{"compound": "single Li impurity atom in densified SiO2 glass", "system": "q = +1 e, averaged over the simulation cells", "method": "DFT (r2SCAN)", "remark": "the glass is a bond-switching model", "Bader charge of Li at the transition state of migration [e]": 0.92, "M_tot at the migration TS [μ_B]": 0, "distance between Li and the closest neighboring atom in the activated state of migration [Å]": 1.85, "distortion energy of the amorphous matrix at the saddle point for migration [eV]": 0.58}
{"compound": "tantalum(IV) carbide", "space_group": "Fm-3m, cubic", "system": "Li diffusion via vacancies, substituting for Ta, as a complex with a vacant Ta site", "method": "DFT (r2SCAN)", "q_Bader(Li) at the transition state [e]": 0.86, "local magnetic moment on Li in the transition state [μ_B]": 0.0, "defect relaxation volume in the saddle-point configuration [Å^3]": 2.4, "shortest Li-C interatomic distance at the saddle point [Å]": 2.02, "shortest Li-Ta interatomic distance at the saddle point [Å]": 2.54}
{"compound": "added Li atom in a-SiCN:H (H content 39 at.%)", "system": "q = 0 e, averaged over the simulation cells", "method": "DFT (r2SCAN)", "remark": "the glass is a bond-switching model; charge or spin leaves the guest in some cells", "Bader charge of Li at the transition state of migration [e]": 0.79, "M_tot at the migration TS [μ_B]": 1, "distance between Li and the closest neighboring atom in the activated state of migration [Å]": 1.79, "distortion energy of the amorphous matrix at the saddle point for migration [eV]": 2.46}
{"compound": "one Li atom on a free-standing octahedral (1T) TiS2 monolayer missing one S atom from its upper face", "system": "adsorbed from below", "method": "r2SCAN+rVV10", "Bader charge of Li [e]": 0.91, "Hirshfeld atomic spin moment, Li [μ_B]": 0.00, "total spin magnetic moment [μ_B]": 3, "closest Li–S distance [Å]": 2.37}
{"compound": "Ta2N", "space_group": "P-31m", "system": "Li migration by the vacancy mechanism, on Ta's site, paired with a vacancy of Ta", "method": "DFT (r2SCAN)", "q_Bader(Li) at the transition state [e]": 0.85, "local magnetic moment on Li in the transition state [μ_B]": 0.0, "defect relaxation volume in the saddle-point configuration [Å^3]": -6.3, "shortest Li-N interatomic distance at the saddle point [Å]": 2.03, "shortest Li-Ta interatomic distance at the saddle point [Å]": 2.62}
{"compound": "excess Li atom in non-crystalline MgAl2O4", "system": "defect charge +1, energetically preferred site of each cell, arithmetic mean over cells", "method": "DFT (r2SCAN)", "remark": "a learned potential made the glass", "Bader charge of Li [e]": 0.90, "total spin magnetic moment [μ_B]": 0}
{"compound": "excess Li atom in non-crystalline Zr2Al2O7", "system": "defect charge +1, energetically preferred site of each cell, arithmetic mean over cells", "method": "DFT (r2SCAN)", "remark": "a learned potential made the glass", "Bader charge of Li [e]": 0.89, "total spin magnetic moment [μ_B]": 0}
{"compound": "GaSb", "space_group": "F-43m", "system": "interstitial Li at the intrinsic stacking fault on (111), charge +1", "method": "DFT (r2SCAN)", "Bader charge of Li at the lowest-energy site in the fault [e]": 0.89, "nearest-neighbor distance of Li at the most stable fault site [Å]": 2.813, "Bader charge of Li far from the fault [e]": 0.88, "shortest interatomic distance to Li at a site far from the fault [Å]": 2.745}
{"compound": "excess Li atom in non-crystalline LaAlO3", "system": "q = +1 e, averaged over the simulation cells", "method": "DFT (r2SCAN)", "remark": "a learned potential made the glass", "Bader charge of Li at the transition state of migration [e]": 0.88, "M_tot at the migration TS [μ_B]": 0, "distance between Li and the closest neighboring atom in the activated state of migration [Å]": 1.75, "distortion energy of the amorphous matrix at the saddle point for migration [eV]": 1.78}
{"compound": "one Li atom on a free-standing octahedral (1T) ZrS2 monolayer missing one S atom from its upper face", "system": "adsorbed from below", "method": "r2SCAN+rVV10", "Bader charge of Li [e]": 0.91, "closest Li–S distance [Å]": 2.38}